Computed values

Crystal; Symmetry; System; Theory; Remark; Result
Co3Pt3Ni2 intermetallic; #71; (100) facet, 9.1 Å film; GGA-PBEsol; -; "mean density of states in a window of roughly ±0.2 eV centred on E_F 1.318 states/eV per atom; DOS spin polarization near E_F -69.83 %; largest atomic spin magnetic moment 1.998 μ_B"
ZrRhCuIn; -; (110) film, about 9 Å thick, with Co for the outermost Cu; GGA-PBEsol; -; E_vac − E_F 4.08 eV
indium aluminum arsenide (In5AlAs6); #6; neutral indium vacancy (site 4 of 5), 24-atom cell; r²SCAN; -; "average nearest-neighbor outward relaxation at the defect site -0.222 angstrom; displacement d_max of the most displaced host atom 0.279 angstrom"
Ca4MoW2SeO16; #3; -; HSE; doubtful: it includes the strain energy of another functional's geometry; energy of mixing ΔE_mix (reference states: Ca2MoWO8 and Ca2WSeO8, both in space group P2/c) -0.297 meV atom⁻¹
CoVO4; C2/m; -; r²SCAN; -; formation enthalpy -1.99 eV per atom
magnesium mercury telluride (MgHg2Te3); #44; (100) facet, 9.2 Å film; HSEsol; -; calculated E_g^dir 1.779 eV
Pb7SSe2Te4; #1; neutral lead vacancy (site 1 of 7), 28-atom cell, from the pure elements; HSE; doubtful: it includes the strain energy of another functional's geometry; formation energy E_f 2.07 eV
magnesium sulfide (MgS); #59; bismuth at the magnesium position (site 2 of 2), 1 in 24; TASK; -; total spin moment m_s of the cell 1 μ_B
magnesium silver aluminum sulfide (Mg2AgAlS4); #121; iron at the magnesium position, 1 in 16; GGA-PBEsol; -; "total spin moment m_s of the cell 4 μ_B; largest atomic spin magnetic moment 3.171 μ_B"
Pd3In7; Im-3m; Sn substituting for In (4-fold site), 1 in 28; r2SCAN+rVV10; -; mean density of states in a window of roughly ±0.4 eV centred on E_F 0.215 states/eV per atom
ε-FeSi; #198; ruthenium at the silicon position, 1 in 16; GGA-PBEsol; doubtful: the moment doesn't fit the electron count, so bands are partly filled on this k-mesh; "total spin moment m_s of the cell 3.733 μ_B; largest atomic spin magnetic moment 0.702 μ_B"
strontium magnesium platinum germanide (SrMg2PtGe); #107; silver at the magnesium position, 1 in 10; HSE; -; mean density of states in a window of roughly ±0.4 eV centred on E_F 0.355 states/eV per atom
M-DyNbO4(010); -; 5.5 Å film; mBEEF; -; VBM depth below vacuum 7.07 eV
AsPSe3; #12; -; r2SCAN+D3(BJ); -; harmonic mean of the directional hole effective masses 0.504 m₀
TiW4CN4; #38; -; r²SCAN; -; "unit-cell parameter a 2.833 angstrom; lattice constant b 2.880 angstrom; unit cell dimension c 24.88 angstrom"
Hf3ZrSe6; R-3; -; GGA-PBEsol; -; volume per atom 22.3 Å³/atom